First-principles data

## bare Mo(110), surface Mo atom (bonded to 10 Mo, and to 2 C and Mo of the adsorbate; 0.1 Å above the adsorbate-free surface's top heavy atom) beside the adsorbed product of the step Mo(CO)6 → Mo(CO)5* + CO*, coverage 0.89 per nm²
r²SCAN on r²SCAN+rVV10 geometries results
remark: the product may have lower forms
Bader atomic charge q(Mo) in the electronic ground state: 0.51 e
atoms-in-molecules (AIM) charge on Mo with the core vacancy present and its charge counted: 0.02 e

## GaAs(110) with one OH on each surface Ga atom and one H on each surface As atom, Mo atom (in ClMoO2; bonded to 2 O and Cl, and to O of the surface) of the adsorbed product of the step O-H* + MoO2Cl2 → O-MoO2Cl* + HCl, at a coverage of 0.74/nm²
r²SCAN on r²SCAN+rVV10 geometries results
remark: the surface is metastable, as it has a lower form; the product may have lower forms
Bader atomic charge q(Mo) in the electronic ground state: 2.56 e

## ruthenium aluminide (RuAl) (space group Pm3̄m, #221), Ru-site Mo at the (110) generalized stacking fault, at the energy maximum along the [001] slip path,
r²SCAN results
remark: this method probably overstates the magnetism
net atomic charge of Mo from Bader analysis, site nearest the fault plane: -0.45 e
nearest-neighbour distance of Mo at the site closest to the fault plane: 2.474 angstrom
molybdenum Bader net charge away from the fault (bulk-like site): -0.07 e
Mo nearest-neighbour distance far from the fault plane: 2.604 angstrom

## 4H-SiC (space group P63mc), Mo on Si's site, 4H polytype, charge +2, on the Si site with 4 C at 1.89 to 1.90 Å, atom: Mo with 4 C at 1.94 to 1.96 Å, part of the defect
r²SCAN results
ground-state q_Bader(Mo): 1.67 e

## tungsten (W) (space group Im3̄m, #229), Mo diffusing by the vacancy mechanism, substitutional on the W site, paired with V_W
r²SCAN results
QTAIM charge of Mo in the ground-state configuration: 0.22 e
magnetic moment of Mo in the lowest-energy state: 0.0 Bohr magnetons
relaxation volume in the lowest-energy state: -5.2 Å³
shortest Mo-W distance in the lowest-energy state: 2.72 angstrom

## W2C (space group P-31m), Mo migration by the interstitial mechanism
r²SCAN results
q_Bader(Mo) at the transition state: 0.02 e
local magnetic moment on Mo in the transition state: 0.0 Bohr magnetons
saddle-point relaxation volume: 20.2 Å³
shortest Mo–C separation in the transition-state geometry: 2.26 angstrom
shortest Mo–W separation in the transition-state geometry: 2.46 angstrom

## bare anatase-phase TiO₂ (101) substrate, Mo atom (in Cl3MoO; bonded to O and 3 Cl, and to O of the surface) of reacted MoOCl4 (split into Cl3MoO (on O and Ti) and Cl (on Ti)), at a coverage of 0.86/nm²
r²SCAN on r²SCAN+rVV10 geometries results
remark: other products may be lower; less sure, as electrons probably drifted into a level that the hole pulls down
atoms-in-molecules (AIM) charge on Mo with the core vacancy present and its charge counted: 2.12 e
Bader electrons gained by the adsorbate upon core-hole creation (overestimates the charge transfer): 0.48

## Mo adatom on a free-standing 1H-NbS₂ monolayer with a V_S2 column vacancy (top and bottom S of the same column missing), where the atom settles on the sheet
rev-vdW-DF2 results
QB(Mo): 0.21 e
Hirshfeld-partitioned spin magnetization on Mo: 0.00 Bohr magnetons
M_tot: 0 Bohr magnetons
shortest molybdenum–sulfur distance: 2.40 angstrom
shortest molybdenum–niobium distance: 2.50 angstrom

## Mo at an Ru site in a-Ru₇₀Ta₃₀, mean value over the sites sampled
r²SCAN results
remark: a learned potential made the glass
QB(Mo): 0.43 e
volume enclosed by the zero-flux surfaces around Mo: 13.9 Å³
on-site magnetic moment of Mo: 0.0 Bohr magnetons
separation of the molybdenum atom from its closest neighbor: 2.48 angstrom

## 2H-MoS2 (space group P63/mmc), W on Mo's site, 2H polytype, at the measured lattice, charge 0, atom: Mo with 6 S at 2.40 to 2.41 Å, 3.2 Å from the defect
r²SCAN results
ground-state q_Bader(Mo): 1.24 e
Bader charge difference Δq of Mo (defective minus pristine crystal): 0.00 e

## α-cristobalite SiO₂(101) surface with 4.9 single silanol groups per nm², Mo atom (in C3H7Cl3MoO; bonded to O and 3 Cl, and to 2 O of the surface) of the adsorbed product of the step O-MoCl4* + iPrOH → O-MoCl3(OiPr)* + HCl (earlier: MoCl5 binds at O-H and loses Cl as HCl), at a coverage of 0.61/nm²
r²SCAN on r²SCAN+rVV10 geometries results
remark: the product may have lower forms
Bader atomic charge q(Mo) in the electronic ground state: 2.34 e
atoms-in-molecules (AIM) charge on Mo with the core vacancy present and its charge counted: 2.06 e
ground-state spin moment on the molybdenum atom: 0.84 Bohr magnetons
local spin magnetic moment on Mo in the core-hole state: 0.73 Bohr magnetons
Bader electrons gained by the adsorbate upon core-hole creation (overestimates the charge transfer): 0.36

## Mo at an Zr site in a-ZrB₂, mean value over the sites sampled
r²SCAN results
remark: a learned potential made the glass
QB(Mo): 0.64 e
volume enclosed by the zero-flux surfaces around Mo: 15.5 Å³
on-site magnetic moment of Mo: 0.0 Bohr magnetons
separation of the molybdenum atom from its closest neighbor: 2.29 angstrom